Calculated properties

We ran r²SCAN on ZrNb3N4 (Pm-3m, No. 221) (remark: doubtful: the cell and its end members may not have kept one structure) and found that its energy of mixing from ZrN and NbN in the Fm-3m structure is 12.31 meV/atom. We ran PET-MAD-S 1.6 (machine-learned potential) on Zr3NbN4 (Pm-3m, No. 221) (remark: doubtful: the cell and its end members may not have kept one structure) and found that its energy of mixing from ZrN and NbN in the Fm-3m structure is 23.83 meV/atom.